formula	space group	theory	result
tetragonal LaPd4Pt2	I4/mmm	r2SCAN	field gradient Vzz (La) 1.37 ×10²¹ V/m²; quadrupole coupling size (La) 6.84 MHz; highest NQR line (La) 1.46 MHz
hexagonal Zr3PdPt2Zn3	P-62m	r2SCAN	field gradient Vzz (Pt) 34.5 ×10²¹ V/m²; field gradient's asymmetry (Pt) 0.00
rhombohedral La2IrCl	R-3m	r2SCAN+rVV10	field gradient Vzz (La) -0.81 ×10²¹ V/m²; quadrupole coupling size (La) 4.05 MHz; highest NQR line (La) 0.868 MHz; field gradient Vzz (Ir) -16.8 ×10²¹ V/m²; field gradient's asymmetry (Ir) 0.00
monoclinic CsRbHg2Cl6	C2/c	r2SCAN+rVV10	field gradient Vzz (Hg) 25.5 ×10²¹ V/m²; field gradient's asymmetry (Hg) 0.39; quadrupole coupling size (Hg) 239 MHz; highest NQR line (Hg) 122 MHz
orthorhombic Co3Ir	Pnma	r2SCAN	field gradient Vzz (Ir) -1.41 ×10²¹ V/m²; field gradient's asymmetry (Ir) 0.42; quadrupole coupling size (Ir) 27.9 MHz; highest NQR line (Ir) 14.3 MHz
trigonal HfPt3Zn2	P-3m1	r2SCAN	field gradient Vzz (Hf) -5.19 ×10²¹ V/m²; quadrupole coupling size (Hf) 423 MHz; highest NQR line (Hf) 90.6 MHz
rhombohedral RuRh2IrGa4	R-3m	r2SCAN	field gradient Vzz (Ir) 2.62 ×10²¹ V/m²; field gradient's asymmetry (Ir) 0.00; quadrupole coupling size (Ir) 51.7 MHz; highest NQR line (Ir) 25.9 MHz
monoclinic Li4GeIrO6	C2	r2SCAN	field gradient Vzz (Ir) -30.3 ×10²¹ V/m²; field gradient's asymmetry (Ir) 0.26
tetragonal NiIrIn2	P4/mmm	r2SCAN	field gradient Vzz (Ir) 5.61 ×10²¹ V/m²; field gradient's asymmetry (Ir) 0.00
rhombohedral BaIr2Zn	R-3m	r2SCAN	field gradient Vzz (Ir) 15.6 ×10²¹ V/m²; field gradient's asymmetry (Ir) 0.00
orthorhombic CaAu	Pnma	r2SCAN	field gradient Vzz (Au) 13.2 ×10²¹ V/m²; field gradient's asymmetry (Au) 0.63
monoclinic Pd8AuIn2	C2/m	r2SCAN	field gradient Vzz (Au) 2.18 ×10²¹ V/m²; field gradient's asymmetry (Au) 0.88; quadrupole coupling size (Au) 28.8 MHz; highest NQR line (Au) 16.2 MHz
NiAs-type IrSb	-	r2SCAN	field gradient Vzz (Ir) -12.9 ×10²¹ V/m²; field gradient's asymmetry (Ir) 0.00; quadrupole coupling size (Ir) 254 MHz; highest NQR line (Ir) 127 MHz
orthorhombic La5Ir2Pt2	Cmce	r2SCAN	field gradient Vzz (Ir) -19.8 ×10²¹ V/m²; field gradient's asymmetry (Ir) 0.20; quadrupole coupling size (Ir) 391 MHz; highest NQR line (Ir) 197 MHz; field gradient Vzz (Pt) -7.51 ×10²¹ V/m²; field gradient's asymmetry (Pt) 0.31
Sc2Pt2Au	P4/mbm	r2SCAN	field gradient Vzz (Pt) 22.0 ×10²¹ V/m²; field gradient's asymmetry (Pt) 0.14
monoclinic RbAuZrTe3	P2_1/m	r2SCAN+rVV10	field gradient Vzz (Au) 5.03 ×10²¹ V/m²; field gradient's asymmetry (Au) 0.51